DFT results

BiON<sub>3</sub> in P4/nmm / r2SCANh / theoretical direct band gap 3.36 eV / theoretical energy gap including spin-orbit interaction 2.64 eV / mass density 5.56 g/cm^3 / signed distance to the hull of all other phases (positive above) 411 meV/atom
bismuth gold sulfide (BiAuS<sub>2</sub>) in R-3m / r2SCAN+rVV10 / atomic volume 21.4 Å3/atom
V-Ni-Rh compound VNi<sub>6</sub>Rh in Cmmm / r2SCAN / E<sub>form</sub> -0.10 eV/atom
potassium germyl in R3m / r2SCAN / E<sub>form</sub> -0.16 eV/atom
CaSrSeS in P4mm / vdW-DF-cx / mass density 3.76 g/cm^3 / signed distance to the hull of all other phases (positive above) 50 meV/atom
Hg<sub>6</sub>Ge<sub>3</sub>S<sub>11</sub> in P1 / r2SCAN / E<sub>form</sub> -0.25 eV/atom
manganese chromium sulfide (MnCrS<sub>2</sub>) in R-3m / r2SCAN / maximum local magnetic moment 4.29 Bohr magnetons / net magnetization 0.00 T / Fermi-level spin polarization magnitude 0.0 % / min(E<sub>non</sub>-FM) − E<sub>FM</sub> -45 meV per magnetic atom
cesium palladium hydride (Cs<sub>3</sub>PdH<sub>3</sub>) in P4/mmm / r2SCAN+rVV10 / E<sub>form</sub> -0.27 eV/atom
Sm<sub>4</sub>O<sub>4</sub>Se<sub>3</sub> in Amm2 / PBE / mass density 6.98 g/cm^3 / signed distance to the hull of all other phases (positive above) -13 meV/atom [lab value: Sm4O4Se3 (phase not stated): density 7.22 g/cm³ (X-ray density)]
HfSi3C4 in P3m1 / PBE / theoretical direct band gap 1.14 eV
cesium rubidium hydride (CsRbH<sub>2</sub>) in R-3m, gap: HSE06, wavelength: 589, thickness: 500 / r2SCAN+rVV10 with independent particles and HSE06's gap, at 589 nm / n at 589 nm (for ħω < direct E<sub>g</sub>) 1.72 / birefringence Δn at 589 nm for a photon energy below the direct gap 0.002
manganese cobalt carbide (Mn<sub>4</sub>Co<sub>4</sub>C) in I4/mmm / r2SCAN / mass density 7.65 g/cm^3 / cohesive energy per atom 4.44 eV/atom / density of states at the Fermi energy 0.33 per eV per atom
Zr-Ti-Hg-Zn compound ZrTiHgZn in F-43m / r2SCAN / atomic volume 18.6 Å3/atom
beryllium platinum sulfide (Be<sub>2</sub>PtS<sub>3</sub>) in P-4m2 / r2SCAN / mass density 5.40 g/cm^3 / signed distance to the hull of all other phases (positive above) 8 meV/atom / cohesive energy per atom 4.68 eV/atom
Fe<sub>2</sub>Sr<sub>3</sub>O<sub>5</sub>I<sub>2</sub> in I4/mmm / HSE06 / theoretical direct band gap 3.21 eV
FeOHCl in C2/m / r2SCAN+rVV10 / E<sub>form</sub> -1.20 eV/atom
BiSbO<sub>3</sub> in Imma / PBE / atomic volume 19.1 Å3/atom
silicon in Ibam / PBE / E<sub>form</sub> 0.20 eV/atom
sodium yttrium copper selenide (Na<sub>2</sub>YCuSe<sub>3</sub>) in P6<sub>3</sub>/mmc / HSE06 / net spin moment 0.00 μB/atom
Gd<sub>8</sub>C<sub>4</sub>Br<sub>3</sub> in R-3m / r2SCAN+rVV10 / net spin moment 0.00 μB/atom
Hf-Zr-Ti compound Hf<sub>4</sub>ZrTi in P-6m2 / r2SCAN (remark: the magnetic order is undecided) / net spin moment 0.04 μB/atom
Cs-Au-Bi compound Cs<sub>5</sub>Au<sub>2</sub>Bi in C2/m / PBE / atomic volume 65.7 Å3/atom
anti-Ruddlesden–Popper Ba<sub>4</sub>As<sub>2</sub>O / AFQMC on cohesion (against r2SCAN+rVV10) / cohesive energy correction ΔE<sub>coh</sub> from AFQMC -0.35 eV/atom
Y-Fe-Co-Ni compound YFeCo<sub>2</sub>Ni<sub>2</sub> in Cmmm / r2SCAN / net spin moment 1.11 μB/atom
strontium zinc silicide (SrZnSi) in P6<sub>3</sub>/mmc / HSE06 / theoretical bandgap 0.00 eV
lead bromide iodide in Pnma / PBE / mass density 5.63 g/cm^3 / cohesive energy per atom 2.65 eV/atom
radium molybdenum antimonide (RaMo<sub>3</sub>Sb<sub>3</sub>) in P6<sub>3</sub>/m, double counting: fixed, kelvin: 600 / PBEsol+DMFT at 600 K with a fixed double counting / magnetic-ion character at the poorer band edge in DMFT, set to 0 if gapless or if a wide band determines the gap 0.0 %
thallium palladium chloride (Tl<sub>2</sub>PdCl<sub>6</sub>) in Fm-3m / r2SCAN+rVV10 / mass density 5.35 g/cm^3 / signed distance to the hull of all other phases (positive above) -42 meV/atom / cohesive energy per atom 2.87 eV/atom
La2GeP2O2 in P-4m2 / PBE / net spin moment 0.00 μB/atom
K<sub>3</sub>LiN<sub>4</sub>O<sub>12</sub> in R3m, without spin polarization / r2SCANh / atomic volume 15.0 Å3/atom
Li-Cu-Zn-In compound Li<sub>3</sub>Cu<sub>2</sub>ZnIn<sub>2</sub> in I-4m2 / r2SCAN / E<sub>form</sub> -0.17 eV/atom
FePd3B in Pm-3m / r2SCAN / mass density 9.18 g/cm^3 / signed distance to the hull of all other phases (positive above) 268 meV/atom / cohesive energy per atom 4.60 eV/atom / density of states at the Fermi energy 0.81 per eV per atom